Computed values

Task: estimate the r²SCAN result for Cu$_2$MnTe$_3$ (Imm2, no. 44).
Answer: absolute reflectance anisotropy between polarizations at 633 nm 3 points, average interband ε$_2$ from 800 to 2500 nm 7.8, mean absorption cross section per unit volume of a small sphere in water at wavelengths from 700 to 1350 nm 25.3 μm² per μm³ and mean absorption cross section per unit volume of a small sphere in water at wavelengths from 400 to 700 nm 16.9 μm² per μm³

Task: estimate the r2SCAN+rVV10 result for TlAg$_4$Se$_3$ (P4/mmm, no. 123).
Answer: mass density 7.88 g/cm3, decomposition energy ΔE$_d$ (compound minus competing phases) 37 meV/atom, E$_{coh}$ 3.04 eV per atom and density of states at the Fermi energy 0.44 per eV per atom

Q: What does phonons at Γ and the response to a field (r2SCAN+rVV10) give for beta-lithium gallate?
A: The static dielectric constant used in AMSET is 6.5 and the effective polar optical phonon energy is 82 meV.

Q: What does linear response in PBEsol give for ScTi$_3$N$_4$ (Cmmm, no. 65)?
A: The λ is 0.57.

Task: estimate the HSE06+D3 result for AsTeSe (P21/c).
Answer: calculated E$_{gap}$ 0.29 eV

Q: What does r2SCAN, static, by perturbation theory give for MgCd2ZnSe4 (I-4)?
A: The max. static d$_{eff}$ (all polarizations parallel) is 21.01 pm/V and the powder-averaged static SHG coefficient is 15.38 pm/V.

Task: estimate the HSE06 result for CuCd$_2$GaTe$_4$ (I$\bar{4}$2m, no. 121).
Answer: highest principal lattice thermal conductivity at 300 K from the Peierls–Boltzmann equation with the HSE06 hybrid functional 4.27 W/m·K and Δκ$_L$/κ$_L$ from natural to isotopically pure composition (HSE06, 300 K) 1.27 %

Q: What does r2SCAN+rVV10 give for Ba$_4$Ga$_4$SnSe$_{12}$ (P$\bar{4}$2$_1$c, no. 114)?
A: The G is 17 GPa and the Young's modulus of elasticity is 45 GPa.